DFT (LDA) predicts that orthorhombic Mo-Ru compound Mo$_3$Ru (Immm) (remark: doubtful: it includes the strain energy of another functional's geometry) has an enthalpy of formation of 0.15 eV/atom.

RPA@r2SCAN predicts that rhombohedral Hf-Ti-Ni-W compound HfTiNi$_3$W (R3m) has an enthalpy of formation of -0.17 eV/atom.

DFT-PBEsol gives trigonal rubidium potassium gold selenide (RbKAu$_2$Se$_2$) (P$\bar{3}$m1) an enthalpy of formation of -0.64 eV/atom.

DFT (LDA) gives monoclinic SnGe$_2$Te$_3$ (Cm) (remark: doubtful: it includes the strain energy of another functional's geometry) an enthalpy of formation of -0.14 eV/atom.

SCAN gives tetragonal magnesium cadmium selenide (Mg$_3$Cd$_2$Se$_5$) (I$\bar{4}$m2) an enthalpy of formation of -1.14 eV/atom.

SevenNet-l3i5 (machine-learned potential) gives rhombohedral Sr$_4$SSe$_3$ (R$\bar{3}$m) an enthalpy of formation of -2.08 eV/atom.

vdW-DF2 predicts that orthorhombic magnesium cadmium zinc oxide (MgCdZn$_2$O$_4$) (Pmm2) has an enthalpy of formation of -2.09 eV/atom.

DFT-r2SCAN gives orthorhombic Zn$_4$SSe$_2$Te (Amm2) an enthalpy of formation of -0.77 eV/atom.

PET-OMAD-S (machine-learned potential) predicts that rhombohedral indium gallium aluminum phosphide (InGa$_5$Al$_2$P$_8$) (R3m) has an enthalpy of formation of -0.40 eV/atom.

r2SCAN+rVV10 predicts that HfMoSe2Te2 (P3m1) has an enthalpy of formation of -0.71 eV/atom.

DFT-r2SCAN predicts that LaScIr (P4/nmm) has an enthalpy of formation of -0.78 eV/atom.

DFT-r2SCAN gives Ti3VCN3 (P4mm) an enthalpy of formation of -1.55 eV/atom.

DFT-r2SCAN predicts that tetragonal Cs$_2$Ag$_2$SeTe (P4mm) has an enthalpy of formation of -0.76 eV/atom.

DFT-HSE06 predicts that trigonal SnPt$_2$SSe$_5$ (P3m1) (remark: doubtful: it includes the strain energy of another functional's geometry) has an enthalpy of formation of -0.42 eV/atom.

RPA@r2SCAN predicts that CaBePH (P3m1) has an enthalpy of formation of -0.87 eV/atom.

DFT-HSE06 predicts that monoclinic KSbO$_2$ (C2/c) has an enthalpy of formation of -1.54 eV/atom.